First-principles data

a parallel bilayer of Bi2Se3 midway between AbCaB CaBcA and AbCaB AbCaB stacking, sites lettered from the bottom, anions in capitals
functional: rev-vdW-DF2
remark: not checked against measurements; sensitive to the choice of valence shells
energy relative to AbCaB CaBcA stacking: 48.84 meV per unit cell
interlayer spacing between the facing atomic planes: 2.930 Å